First-principles data

vapor-phase exchange reaction of Nb(CH3O)5 with SiH3N(CH3)2 yielding Nb(N(CH3)2)(CH3O)4 and SiH3OCH3
functional: ωB97X-D3(BJ)
r_Nb–N (new bond in product 1): 1.97 Å
Mayer bond order between the newly bonded Nb and N atoms in the first product: 0.98
q_Nb (Hirshfeld, product 1): 0.97 e
Si-O bond length in the second product (bond formed by the reaction): 1.65 Å
Mayer bond order of the second product's new silicon–oxygen bond: 1.13
Hirshfeld charge on Si in the second product: 0.38 e

the transition state of the gas-phase ligand exchange Nb(N(CH3)2)5 + SiH2Cl2 → Nb(N(CH3)2)4Cl + SiH2ClN(CH3)2, singlet path
functional: ωB97X-D3(BJ)
distance between the Nb and N atoms of the bond being broken: 2.42 Å
Mayer bond order for the Nb-N bond being cleaved: 0.39
distance between the Si and Cl atoms of the bond being broken: 2.21 Å
Mayer bond order for the Si-Cl bond being cleaved: 0.74
interatomic distance R(Nb-Cl) of the incipient bond: 2.74 Å
Mayer bond order of the incipient Nb···Cl bond: 0.55